Ca2Mn4PbGe3 (Amm2), on the lattice of Ba2Mn4PbGe3 by PBEsol+DMFT => maximum long-time d-shell magnetic moment in the paramagnetic phase 3.005 μ_B, maximum equal-time d-shell moment 3.297 μ_B
CoNiCuAl2 (P3m1) by PBEsol+DMFT => maximum long-time d-shell magnetic moment in the paramagnetic phase 0.214 μ_B, maximum equal-time d-shell moment 1.370 μ_B, quasiparticle mass renormalization 1.325
RuPt2Li (P4/mmm) by PBEsol+DMFT => maximum long-time d-shell magnetic moment in the paramagnetic phase 0.281 μ_B, maximum equal-time d-shell moment 1.603 μ_B, quasiparticle mass renormalization 1.182
TiRh2Li (P4/mmm), on the lattice of TiRh2Zn by PBEsol+DMFT => maximum long-time d-shell magnetic moment in the paramagnetic phase 0.074 μ_B, maximum equal-time d-shell moment 1.543 μ_B, quasiparticle mass renormalization 1.128
trigonal AuPdSb$_{2}$ (P$\bar{3}$m1) by PBEsol+DMFT => maximum long-time d-shell magnetic moment in the paramagnetic phase 0.014 μ_B, maximum equal-time d-shell moment 0.726 μ_B, quasiparticle mass renormalization 1.006
tetragonal Ni$_{4}$BC (P4/mmm), in the Ag$_{4}$BC lattice by PBEsol+DMFT => maximum long-time d-shell magnetic moment in the paramagnetic phase 0.101 μ_B, maximum equal-time d-shell moment 1.093 μ_B, quasiparticle mass renormalization 1.605
tetragonal Cr$_{4}$La$_{2}$SiGe$_{3}$C$_{2}$ (I4mm) by PBEsol+DMFT => maximum long-time d-shell magnetic moment in the paramagnetic phase 1.068 μ_B, maximum equal-time d-shell moment 2.198 μ_B, quasiparticle mass renormalization 2.155
TiPtSi (P63mc) by PBEsol+DMFT => maximum long-time d-shell magnetic moment in the paramagnetic phase 0.106 μ_B, maximum equal-time d-shell moment 1.605 μ_B, quasiparticle mass renormalization 1.178